DFT results

Compound  Symmetry  System  Theory  Remark  Result
SrCa2Cd  P4mm  -  TM  doubtful  average vF 3.483 10⁵ m/s
AuAg3  I4/mmm  -1% biaxial strain in the (001) plane  EAM (force field)  -  ΔE vs. the undeformed cell 1.038 meV atom⁻¹; mean in-plane normal stress in the tension-positive convention -1.019 GPa
AgHg2InSe3S  Cm  -  r²SCAN  -  ⟨dNN⟩ (In site, 4-fold coordination) 2.580 Å
ThCdNAs  R-3m  +1.5% uniaxial strain along [11-20]  SevenNet-0+D3(BJ) (machine-learned potential)  -  lowest zone-center optical phonon frequency (negative if imaginary) 55.56 cm-1